Crystal, Symmetry, Functional, Result
SrPdZnGa, R3m, r2SCAN, "electrons per atom (filled shells, Pd 4d) 9.5; band centre from the Fermi level (filled shells, Pd 4d) -3.16 eV; electrons per atom (filled shells, Zn 3d) 10; band centre from the Fermi level (filled shells, Zn 3d) -7.34 eV; electrons per atom (filled shells, Ga 4s) 1.5; band centre from the Fermi level (filled shells, Ga 4s) -6.13 eV"
Sr3Ga10TiO20, "C2/m, monoclinic", r2SCAN, "electrons per atom (filled shells, O 2p) 5.0; band centre from the valence band top (filled shells, O 2p) -2.06 eV"
Sr2CaAs2, "Ibam, orthorhombic", r²SCAN+rVV10, "electrons per atom (filled shells, As 4s) 1.8; band centre from the valence band top (filled shells, As 4s) -9.26 eV; electrons per atom (filled shells, As 4p) 5.0; band centre from the valence band top (filled shells, As 4p) -1.18 eV"
PrAg2Ge2, "I4/mmm, tetragonal", r2SCAN, "electrons per atom (filled shells, Ge 4p) 3.1; band centre from the Fermi level (filled shells, Ge 4p) -3.20 eV"
TiAuGa, "Immm, orthorhombic", r2SCAN, "electrons per atom (filled shells, Ti 3d) 2.9; band centre from the Fermi level (filled shells, Ti 3d) -1.85 eV; electrons per atom (filled shells, Au 5d) 9.5; band centre from the Fermi level (filled shells, Au 5d) -5.66 eV; electrons per atom (filled shells, Ga 4s) 1.2; band centre from the Fermi level (filled shells, Ga 4s) -7.40 eV"
Li8SiO6, "P63cm, hexagonal", r2SCAN, "electrons per atom (filled shells, Si 3p) 0.9; band centre from the valence band top (filled shells, Si 3p) -4.35 eV; electrons per atom (filled shells, O 2p) 5.4; band centre from the valence band top (filled shells, O 2p) -2.00 eV"
YScRuO6, "P-31c, trigonal", r2SCAN, "electrons per atom (filled shells, O 2p) 4.8; band centre from the Fermi level (filled shells, O 2p) -2.80 eV"
K3GaO3, "C2/m, monoclinic", r2SCAN, "electrons per atom (filled shells, K 3p) 6.0; band centre from the valence band top (filled shells, K 3p) -12.46 eV; electrons per atom (filled shells, Ga 4s) 0.6; band centre from the valence band top (filled shells, Ga 4s) -5.41 eV; electrons per atom (filled shells, Ga 4p) 0.8; band centre from the valence band top (filled shells, Ga 4p) -2.17 eV"